{"compound": "orthorhombic ZnAuPdNi", "space_group": "Pmmm", "method": "HISS", "remark": "doubtful: the cell isn't fully relaxed", "longitudinal wave velocity of the polycrystalline aggregate [km s⁻¹]": 4.327, "transverse wave speed c_T in a polycrystalline solid [km s⁻¹]": 2.294, "elastic-constant Debye temperature T_D [K]": 312.7}
{"compound": "Co2Pd2Ni", "space_group": "I4mm", "system": "(110) surface, 7.4 Å film", "method": "EAM (force field)", "surface energy σ [J/m^2]": 1.77}